| formula | symmetry | theory | ω_p [eV] | rms Fermi velocity ⟨v_F²⟩^(1/2) [×10⁵ m/s] | ρλ [×10⁻¹⁶ Ω m²] | lowest Drude plasma frequency [eV] | largest intraband plasma frequency [eV] | resistivity scaling figure of merit ρλ for the best axis [×10⁻¹⁶ Ω m²] |
|---|---|---|---|---|---|---|---|---|
| Y4PTeS2 | P2/m, no. 10 | r2SCAN | 3.59 | 5.77 | 23.6 | 2.73 | 4.01 | 19.4 |